PET-OMat-S (machine-learned potential) run on HfIrSn in F-43m, (110) face, 6.7 Å thick layer finished: surface energy γ = 1.35 J/m²
LDA run on AlSbTe3 in P21/m, (010) face, 8.1 Å thick layer (remark: doubtful: it includes the strain energy of another functional's geometry) finished: surface energy γ = 0.18 J/m²
MACE-MPA-0 (machine-learned potential) run on Pt2GeSi in Pmc21, (100) surface, 9.1 Å film finished: surface energy γ = 1.22 J/m²
r2SCAN run on BaHfSe3 in Cmcm, (001) face, 10.4 Å thick layer finished: surface energy γ = 0.39 J/m²
SCAN+rVV10 run on scheelite NbO4Y, (001) face, 13.6 Å thick layer (remark: doubtful: it includes the strain energy of another functional's geometry) finished: surface energy γ = 1.19 J/m²
HSE06 run on LuPo2Tl in R-3m, (11-20) face, 4.4 Å thick layer finished: surface energy γ = 0.27 J/m²
PBEsol run on AgPt2 in P21/m, (001) face, 8.3 Å thick layer finished: surface energy γ = 1.73 J/m²
optB88-vdW run on HfIn6Ti5 in Immm, (001) face, 6.3 Å thick layer (remark: doubtful: it includes the strain energy of another functional's geometry) finished: surface energy γ = 1.34 J/m²
HSE06 run on BrSbSr2 in I41/amd, (001) face, 10.0 Å thick layer finished: surface energy γ = 0.31 J/m²
SevenNet-l3i5 (machine-learned potential) run on MgTiIrPt in I-4m2, (100) surface, 10.3 Å film finished: surface energy γ = 1.35 J/m²
MACE-MPA-0 (machine-learned potential) run on NbNiSi2 in P4/nmm, (100) surface, 7.1 Å film finished: surface energy γ = 2.25 J/m²
HSEsol run on CaN2Si in I-42d, (110) face, 7.4 Å thick layer (remark: doubtful: it includes the strain energy of another functional's geometry) finished: surface energy γ = 1.66 J/m²